compound & case & method & remark & mean ICOHP of the intact Ir–Ir back bonds before modification, for surface Ir bonded to 1 F of the added atoms [eV] & ⟨ICOHP⟩ of intact Ir–Ir backbonds, after modification, surface Ir with 1 added F [eV] \\
\hline
F-adsorbed Ir(111) (θ = 7.9 F/nm², initially adsorbate-free surface) & 0.76 nm² cell & r²SCAN+rVV10 & from a provisional projection & -1.53 & -1.45 \\